DFT results

When free-standing 1T-SnS2 ML with NH in place of one S atom is calculated with dielectric-dependent range-separated hybrid r2SCAN (remark: the defect holds the carrier little better than the perfect sheet does; such values missed their lab check), the transition level above valence band (+2/0) is 0.51 eV, the transition level below conduction band (+2/0) is 3.08 eV and the transition level relative to the vacuum level (+2/0) is -7.52 eV. When the etch reaction Ni(s) + 2 Hhfac(g) → Ni(hfac)2(g) + H2(g) of crystalline Ni (space group Fm-3m) is calculated with rev-vdW-DF2//r2SCAN+rVV10 (remark: only r2SCAN+rVV10 has a lab check's verdict; a structure isn't fully relaxed; another spin state is close in energy), the overall reaction energy per atom removed is 0.35 eV. When the reaction Al(CH3)3* + RhCl3* → Al(CH3)3Cl* + RhCl2* on Al/Rh-terminated RhAl(110) is calculated with rev-vdW-DF2 (remark: this method puts whole depositions too far uphill; a pose with a barely broken bond is lower), the reaction energy (each species adsorbed separately) is -0.42 eV. We ran r2SCAN with HSE06 band edges on Sb on Al's site in ScAl7N8 (space group Cm) (an ordered alloy, on the 2a site with 4 N neighbours at a mean 1.91 Å) (remark: a charge may not be stable; the host's gap may be too narrow) and found that its transition level above valence band (+2/+1) is 2.92 eV, its transition level below conduction band (+2/+1) is 2.42 eV, its transition level above valence band (+1/0) is 3.04 eV and its transition level below conduction band (+1/0) is 2.30 eV.